Simulation summary

compound & space group & system & functional & remark & ΔE$_{f}$ [eV per atom] \\
\hline
Ca$_{2}$LaAg$_{2}$Al$_{7}$ & R-3m, No. 166 & - & rVV10 & doubtful: it includes the strain energy of another functional's geometry & -0.4 \\
TaCu$_{2}$Al$_{5}$ & I4/mmm, No. 139 & - & r2SCAN+rVV10 & - & -0.2 \\
Sc$_{4}$RhCu$_{2}$Pb & R-3m, No. 166 & - & PET-OMat-S (machine-learned potential) & - & -0.5 \\
Pb$_{5}$Sn$_{2}$Se$_{7}$ & Immm, No. 71 & Immm atomic arrangement with 43% mixed pairs & SOGGA11 & - & -0.5 \\